First-principles data

* α-cristobalite SiO2(101) with 4.9 single silanols per nm², C atom (in C12H29HfO4; bonded to H, O and 2 C; C-O 1.43 Å, C-C 1.52 Å; one of 3 alike) of reacted Hf(OiPr)4 (turned into C12H29HfO4 (with H from the slab, on O)), coverage 0.61 per nm²: HSE06 ΔSCF on r²SCAN+rVV10 geometries (remark: its lab check passed, but had no case like this; other products may be lower) C 1s binding energy (referenced to the vacuum level of the adsorbate-free surface, calibrated to one measured line) 291.45 eV